First-principles data

| crystal | case | method | remark | binding energy of the reactant to the surface (negative if bound) [eV] | ΔE_rxn (separated reactants → separated products) [eV] | net energy change from isolated reactants to isolated products at the most favorable site examined [eV] | relative energy of the adsorbed product state before desorption (separated reactants = 0) [eV] | desorption energy of the gaseous byproduct [eV] |
|---|---|---|---|---|---|---|---|---|
| α-cristobalite SiO2(101) with 4.9 single silanols per nm² | reaction O-AlMe2* + MeOH → O-AlMe(OMe)* + CH4 (co-reactant's ligand exchange; following O-H* + AlMe3 → O-AlMe2* + CH4; the grafted Al is bonded to one O and one OH of the surface), 1.63 nm² cell | RPBE//r2SCAN+rVV10 | not checked against measurements | -0.42 | -1.18 | -1.71 | -1.03 | -0.15 |